crystal	space group	case	method	remark	result
bare Cu(111)	-	Cl atom (bonded to Ta) of intact adsorbed TaCl5, coverage 1.14 per nm²	r²SCAN ΔSCF on r²SCAN+rVV10 geometries	not checked against measurements; a charge-transfer final state, so the main line may lie higher	ΔE_B(Cl 2p3/2) + Φ(adsorbate-free surface), relative to the average over 5 Cl bonded to Ta in gaseous TaCl₅ -3.13 eV; final-state (screening) part of the Cl 2p3/2 shift (relative to Cl bonded to Ta in gaseous TaCl5, a mean over 5 such atoms, after adding the adsorbate-free surface's work function) -2.28 eV
the gas-phase dissociation AsH(NEtMe)2 → As(NEtMe)2 + H	-	-	PBE0-D3(BJ)//ωB97X-D3(BJ)	not checked against measurements	bond strength (BDE, 0 K) 2.76 eV
iridium incorporated at one Si lattice site 4.6 Å beneath the NiSi₂(111) surface (Si-terminated)	-	-	RPBE on rescaled rev-vdW-DF2 geometries	the same calculation in rev-vdW-DF2 missed its lab check on pure metals	substitution energy E_sub (Ir on the Si site, elemental solid reference states) -0.13 eV
HfZrO4	Pc	Al on Zr's site next to W on Hf's site, polar orthorhombic phase, Hf and Zr in alternate (001) planes, charge -2, spin 3/2, about C1 symmetry, nucleus: Al with 6 O at 1.87 to 2.08 Å, part of the defect, 3.62 Å from the atom with the most spin	DD-PBE0 on HSE06 geometries	-	²⁷Al nuclear quadrupole coupling constant (NQCC) -3.73 MHz; Voronoi spin population of the atom 0.010 electrons
amorphous In-Ga oxide (In:Ga = 1:5)	-	Ga atom (bonded to 4 O; 2.69 Å from the defect) at an O vacancy with two H 4.2 and 7.2 Å away (charge +2; as one H on metal and a hydroxyl; the missing O was bonded to 3 Ga; the metals nearest to the vacant site are Ga at 1.9 Å, Ga at 2.2 Å, Ga at 2.3 Å, Ga at 3.0 Å and Ga at 3.0 Å)	LAK on r²SCAN geometries	such values missed their lab check; a learned potential made the glass	C_Q(⁷¹Ga) 11.0 MHz
prereaction complex for gas-phase formation of MoO₂(CH₃S)Br and HBr from MoO₂Br₂ and CH₃SH by protonolysis	-	singlet	PW6B95-D3(BJ)//ωB97X-D3(BJ)	not checked against measurements	enthalpy at 298 K with respect to the infinitely separated reactants -31.4 kJ mol⁻¹
elementary step AlI₃* → AlI₂* + I* on IrAl(110) (Al/Ir termination, Ir precoverage 15.6 nm⁻²)	-	1.02 nm² cell	harmonic transition-state theory on rev-vdW-DF2	this method missed its lab check on clean surfaces' barriers; may be too fast, as any rise to the separated fragments isn't counted	log₁₀ of the surface reaction probability per collision from the gas phase at 300 °C 0.0
Ir(111), with a quarter layer of O in fcc hollows (2×2), after adsorbing 11.8 F per nm²	-	reaction HF(g) → F(surface) + 1/2 H2(g), 1.02 nm² cell	RPBE//r²SCAN+rVV10	r2SCAN+rVV10 missed its lab check; a rebuilt layer, which a real surface needn't reach; r2SCAN+rVV10's magnetism here may be an artefact	mean energy of reaction for building up this coverage from zero 0.88 eV
Mg/Nb co-substituted Pca2₁ HfO₂ (Mg on 3.12% of cation sites, Nb on 6.25% of cation sites)	-	stress-free, one quasi-random Hf29Nb2MgO64 cell, single domain, axis 1 the long one and 3 along the polarization as counted from fluorite	LDA	not checked against measurements	piezoelectric stress coefficient e33 -1.48 C/m2; piezoelectric stress coefficient e31 -1.40 C/m2; piezoelectric stress coefficient e32 -1.40 C/m2; piezoelectric stress coefficient e15 -0.18 C/m2; piezoelectric stress coefficient e24 0.72 C/m2
pristine Rh(111)	-	Ta atom (in Cl4Ta; bonded to 4 Cl, and to 3 Rh of the surface) of the adsorbed product of the step TaCl5 → TaCl4* + Cl*, coverage 1.01 per nm²	r²SCAN ΔSCF on r²SCAN+rVV10 geometries	its lab check passed, but had no case like this; its calibration, in a metal, may not carry over; the product may have lower forms; less sure for a transition metal in a compound	Ta 4f7/2 core-level binding energy relative to E_F (calibrated against one experimental peak) 24.39 eV
reaction of adsorbed MoO₂Cl₂ with adsorbed Si to give adsorbed MoO₂Cl and adsorbed SiCl on Mo(321) pre-covered with 5.4 Si atoms per nm²	-	1.11 nm² cell	r²SCAN+rVV10//rev-vdW-DF2	the same calculation in rev-vdW-DF2 missed its lab check on clean surfaces' barriers; the barrier may be too low, as DFT didn't follow the whole path	coverage-induced shift of the transition-state energy from its clean-surface value, both relative to the gas phase 3.49 eV
otherwise clean Si0.5Ge0.5(001)-2×1, strained to the lattice of Si (−2.0%)	-	reaction PH* → P* + H* (decomposition of an adsorbed fragment; the group's H moves to a surface Si atom that is two bonds from its site) bridging the two atoms of one dimer (Si and Si), 2.36 nm² cell	r²SCAN+rVV10	this method missed its lab check on barriers; one random arrangement of the alloy	activation energy 0.83 eV; reverse activation barrier E_a(rev) 0.80 eV